Simulation summary

## HfCl4 adsorbed on Si(111), with one F on each top Si atom, coverage 0.87 per nm², intact
r2SCAN+rVV10 results
remark: an idealized termination; at best metastable, as a reacted form is lower in r2SCAN+rVV10
surface deformation energy: 0.01 eV
adsorbate deformation energy: 0.03 eV
interaction energy (E<sub>int</sub>) of the distorted fragments, adsorbate and surface: -0.40 eV
nonlocal dispersion contribution to the adsorption energy: -0.28 eV
ΔE<sub>ZPE</sub> on adsorption: 0.01 eV
highest-frequency harmonic mode of the adsorbate: 397 cm-1

## atomic O adsorbed on α-cristobalite SiO2(101) with 4.9 Cl per nm², coverage 0.61 per nm²
r2SCAN+rVV10 results
remark: at best metastable, as a reacted form is lower in r2SCAN+rVV10; a bond of the surface opens
surface deformation energy: 3.77 eV
interaction energy (E<sub>int</sub>) of the distorted fragments, adsorbate and surface: -4.67 eV
nonlocal dispersion contribution to the adsorption energy: -0.09 eV
ΔE<sub>ZPE</sub> on adsorption: 0.10 eV
highest-frequency harmonic mode of the adsorbate: 952 cm-1

## CF<sub>2</sub> on an a-InGaZnO<sub>4</sub> surface with an OH density of 6.9 nm⁻², coverage 0.86 × 10¹⁴ cm⁻², molecular state
r2SCAN+rVV10 results
remark: one small patch, and a learned potential made the glass; the surface is metastable, as it has a lower form; a bond of the surface opens
surface deformation energy: 2.15 eV
adsorbate deformation energy: 0.26 eV
interaction energy (E<sub>int</sub>) of the distorted fragments, adsorbate and surface: -4.96 eV
nonlocal dispersion contribution to the adsorption energy: -0.21 eV
ΔE<sub>ZPE</sub> on adsorption: 0.11 eV
highest-frequency harmonic mode of the adsorbate: 1105 cm-1

## MeSH adsorbed on TiN(111), with a full layer of O in the places of the next N, coverage 1.08 × 10¹⁴ cm⁻², molecular state
r2SCAN+rVV10 results
remark: an idealized termination
surface deformation energy: 0.53 eV
adsorbate deformation energy: 0.01 eV
interaction energy (E<sub>int</sub>) of the distorted fragments, adsorbate and surface: -0.95 eV
nonlocal dispersion contribution to the adsorption energy: -0.24 eV
ΔE<sub>ZPE</sub> on adsorption: 0.06 eV
highest-frequency harmonic mode of the adsorbate: 3155 cm-1

## RuCp2 adsorbed on β-Si3N4(0001) with 6.0 F and 6.0 NH per nm², coverage 0.67 × 10¹⁴ cm⁻², molecular state
r2SCAN+rVV10 results
surface deformation energy: 0.01 eV
adsorbate deformation energy: 0.03 eV
interaction energy (E<sub>int</sub>) of the distorted fragments, adsorbate and surface: -0.58 eV
nonlocal dispersion contribution to the adsorption energy: -0.44 eV

## NO over W(110) half covered by a (2×1) O adlayer in threefold hollows, coverage 0.88 × 10¹⁴ cm⁻², molecular state
r2SCAN+rVV10 results
surface deformation energy: 0.24 eV
adsorbate deformation energy: 2.47 eV
interaction energy (E<sub>int</sub>) of the distorted fragments, adsorbate and surface: -5.76 eV
nonlocal dispersion contribution to the adsorption energy: -0.25 eV
ΔE<sub>ZPE</sub> on adsorption: 0.05 eV
highest-frequency harmonic mode of the adsorbate: 757 cm-1

## adsorbed CH<sub>4</sub> on fluorinated monoclinic-phase HfO<sub>2</sub>(001) with a bridging F density of 7.6 nm⁻², coverage 0.95 × 10¹⁴ cm⁻², molecular state
r2SCAN+rVV10 results
remark: one of several forms of this termination; the surface is metastable, as it has a lower form
surface deformation energy: 0.04 eV
adsorbate deformation energy: 0.02 eV
interaction energy (E<sub>int</sub>) of the distorted fragments, adsorbate and surface: -0.35 eV
nonlocal dispersion contribution to the adsorption energy: -0.15 eV
ΔE<sub>ZPE</sub> on adsorption: 0.05 eV
highest-frequency harmonic mode of the adsorbate: 3178 cm-1

## atomic S adsorbed on bare α-Al2O3(0001), coverage 0.73 per nm²
r2SCAN+rVV10 results
surface deformation energy: 0.89 eV
interaction energy (E<sub>int</sub>) of the distorted fragments, adsorbate and surface: -2.81 eV
nonlocal dispersion contribution to the adsorption energy: -0.16 eV
ΔE<sub>ZPE</sub> on adsorption: 0.05 eV
highest-frequency harmonic mode of the adsorbate: 738 cm-1

## ZnEt2 adsorbed on hydroxylated wurtzite ZnO(10-10), with 3.0 terminal OH, 3.0 bridging OH and 3.0 H2O per nm², coverage 0.75 × 10¹⁴ cm⁻², molecular state
r2SCAN+rVV10 results
surface deformation energy: 0.07 eV
adsorbate deformation energy: 0.09 eV
interaction energy (E<sub>int</sub>) of the distorted fragments, adsorbate and surface: -0.99 eV
nonlocal dispersion contribution to the adsorption energy: -0.44 eV

## HCl adsorbed on hydroxylated β-Ga2O3(010), with 5.8 terminal OH and 5.8 bridging OH per nm², coverage 0.73 per nm², intact
r2SCAN+rVV10 results
remark: at best metastable, as a reacted form is lower in r2SCAN+rVV10
surface deformation energy: 0.12 eV
adsorbate deformation energy: 0.19 eV
interaction energy (E<sub>int</sub>) of the distorted fragments, adsorbate and surface: -0.85 eV
nonlocal dispersion contribution to the adsorption energy: -0.10 eV
ΔE<sub>ZPE</sub> on adsorption: 0.04 eV
highest-frequency harmonic mode of the adsorbate: 1549 cm-1

## atomic N adsorbed on bare hexagonal La2O3(0001), adsorbate surface density 0.83 × 10¹⁸ m⁻²
r2SCAN+rVV10 results
remark: a bond of the surface opens
surface deformation energy: 2.46 eV
interaction energy (E<sub>int</sub>) of the distorted fragments, adsorbate and surface: -4.44 eV
nonlocal dispersion contribution to the adsorption energy: -0.10 eV
ΔE<sub>ZPE</sub> on adsorption: 0.09 eV
highest-frequency harmonic mode of the adsorbate: 1185 cm-1

## NH adsorbed on bare Ge(100), with buckled dimers (p(2×2)), coverage 0.78 per nm², intact
r2SCAN+rVV10 results
remark: at best metastable, as a reacted form is lower in r2SCAN+rVV10
surface deformation energy: 0.83 eV
adsorbate deformation energy: 0.01 eV
interaction energy (E<sub>int</sub>) of the distorted fragments, adsorbate and surface: -4.51 eV
nonlocal dispersion contribution to the adsorption energy: -0.10 eV
ΔE<sub>ZPE</sub> on adsorption: 0.20 eV
highest-frequency harmonic mode of the adsorbate: 3424 cm-1

## AlMe2Cl adsorbed on bare anatase TiO2(001), coverage 0.78 × 10¹⁴ cm⁻², molecular state
r2SCAN+rVV10 results
remark: the real surface's reconstruction is left out; at best metastable, as a reacted form is lower in r2SCAN+rVV10
surface deformation energy: 2.18 eV
adsorbate deformation energy: 3.90 eV
interaction energy (E<sub>int</sub>) of the distorted fragments, adsorbate and surface: -9.27 eV
nonlocal dispersion contribution to the adsorption energy: -0.48 eV

## BCl<sub>3</sub> adsorbed on the clean Pt(111) surface, coverage 0.94 × 10¹⁴ cm⁻², molecular state
r2SCAN+rVV10 results
surface deformation energy: 0.18 eV
adsorbate deformation energy: 1.93 eV
interaction energy (E<sub>int</sub>) of the distorted fragments, adsorbate and surface: -3.36 eV
nonlocal dispersion contribution to the adsorption energy: -0.53 eV
ΔE<sub>ZPE</sub> on adsorption: 0.00 eV
highest-frequency harmonic mode of the adsorbate: 780 cm-1

## EtI adsorbed on Ru(0001), with a quarter layer of O in hcp hollows (2×2), coverage 0.99 × 10¹⁴ cm⁻², molecular state
r2SCAN+rVV10 results
surface deformation energy: 0.04 eV
adsorbate deformation energy: 0.01 eV
interaction energy (E<sub>int</sub>) of the distorted fragments, adsorbate and surface: -1.47 eV
nonlocal dispersion contribution to the adsorption energy: -0.48 eV